Calculated properties

V4SiSe4S4 (space group F-43m), (100) surface, ending in 2 Se over 2 S | r²SCAN | local magnetic moment of the topmost V atoms: 1.31 Bohr magnetons
C14H16CuN6S2 (space group Cmc21), (110) surface, ending in H over H (out of H2S), C, 2 H, N, HS (out of H2S) and 2 C | r²SCAN+rVV10 | local magnetic moment of the topmost Cu atoms: 0.66 Bohr magnetons
(010)-oriented Ni3Pt surface (space group Pmmm), outermost layer a half layer of Ni, subsurface NiPt | r²SCAN | local magnetic moment of the topmost Ni atoms: 1.03 Bohr magnetons | local magnetic moment of the topmost Pt atoms: 0.31 Bohr magnetons
(001)-oriented CuGa2O(SeO3)3 surface (space group Pmna), outermost layer O, subsurface Se | r²SCAN | local magnetic moment of the topmost Cu atoms: 0.68 Bohr magnetons
(101)-oriented CeRu2Si2 surface (space group I4/mmm), outermost layer Si, subsurface Ru | r²SCAN | local magnetic moment of the topmost Ce atoms: 0.93 Bohr magnetons
(011)-oriented FeGaAl surface (space group Pmmm), outermost layer a half layer of Fe, subsurface GaAl | r²SCAN | local magnetic moment of the topmost Fe atoms: 2.72 Bohr magnetons
(10-11)-oriented hexagonal Sc3In surface, outermost layer 2 Sc, subsurface ScIn | r²SCAN | local magnetic moment of the topmost Sc atoms: 0.43 Bohr magnetons
(10-10)-oriented GdH3 surface (space group P-3c1), outermost layer GdH3, subsurface H | r²SCAN | local magnetic moment of the topmost Gd atoms: 6.75 Bohr magnetons